Simulation summary

We ran DD-PBE0 on HSE06 geometries on a vacancy on the Ge sublattice (VGe) in argutite (GeO2) (charge q = 0, electron spin 1, symmetry ≈ Cs) (remark: such values missed their lab check; a lower, rearranged state exists; the state is in doubt; the ground state is unsure; not corrected for spin contamination) and found that its ZFS parameter D (spin-spin only) is 57559 MHz and its unsigned ZFS E value (electron spin dipolar term only) is 379 MHz.
When a F–vacancy defect pair (F(i)–V(Si)) in diamond cubic Si (net charge -1, S = 1 spin state, roughly trigonal (C_3v)) is calculated with PBEsol on HSE06 geometries (remark: such values missed their lab check; not corrected for spin contamination), the ZFS parameter D (spin-spin only) is 456 MHz and the unsigned ZFS E value (electron spin dipolar term only) is 0.00 MHz.
We ran r2SCAN on HSE06 geometries on a H–vacancy defect pair (H(i)–V(C)) in C [Fd-3m] (q = 0, S = 3/2, approximately C_3v symmetry) (remark: such values missed their lab check; a state with opposed spins is lower; not HSE06's ground state; not corrected for spin contamination) and found that its ZFS parameter D (spin-spin only) is 1974 MHz and its unsigned ZFS E value (electron spin dipolar term only) is 0.00 MHz.
We ran DD-PBE0 on HSE06 geometries on a vacancy–vacancy defect pair (VSi–VC) in 4H-SiC (4H crystal, C and Si lattice sites both hexagonal, Q = +1, electron spin 3/2, roughly C3v defect geometry) (remark: such values missed their lab check; a state with opposed spins is lower; not HSE06's ground state; not corrected for spin contamination) and found that its ZFS parameter D (spin-spin only) is 1378 MHz and its unsigned ZFS E value (electron spin dipolar term only) is 0.00 MHz.
We ran hybrid DFT (HSE06) on a N–N defect pair (NO–NO) in α-Al2O3 [R-3c] (spin-1 center in the +2 charge state, symmetry close to C1) (remark: such values missed their lab check; not corrected for spin contamination) and found that its ZFS parameter D (spin-spin only) is 20244 MHz and its unsigned ZFS E value (electron spin dipolar term only) is 187 MHz.
We ran r2SCAN on HSE06 geometries on a N interstitial (N(i)) in 2H-AlN (charge q = +1, electron spin 1, symmetry ≈ Cs) (remark: such values missed their lab check; not corrected for spin contamination; values under 150 MHz may be the supercell's) and found that its ZFS parameter D (spin-spin only) is 19430 MHz and its unsigned ZFS E value (electron spin dipolar term only) is 2 MHz.
When C on O's site next to P on Si's site in alpha-quartz SiO2 [P3221] (charge +1, spin 1, about C1 symmetry) is calculated with PBEsol on HSE06 geometries (remark: such values missed their lab check; not corrected for spin contamination), the ZFS parameter D (spin-spin only) is 21167 MHz and the unsigned ZFS E value (electron spin dipolar term only) is 210 MHz.
We ran hybrid DFT (HSE06) on a vacancy on the Ti sublattice (VTi) in anatase TiO2 (spin-1 center in the 0 charge state, symmetry close to C1) (remark: such values missed their lab check; the state is in doubt; not corrected for spin contamination; values under 150 MHz may be the supercell's) and found that its ZFS parameter D (spin-spin only) is 57268 MHz and its unsigned ZFS E value (electron spin dipolar term only) is 105 MHz.